Calculated properties

* (101) surface of α-cristobalite SiO2 with a single-silanol density of 4.9 nm⁻², C atom (bonded to 2 H, C and In; one of 3 alike) of intact adsorbed InEt3, adsorption density 0.61 nm⁻²: r²SCAN ΔSCF on r²SCAN+rVV10 geometries (remark: its lab check passed, but had no case like this) core-level C 1s binding energy (from the vacuum level of the adsorbate-free surface, calibrated to one measured line) 288.71 eV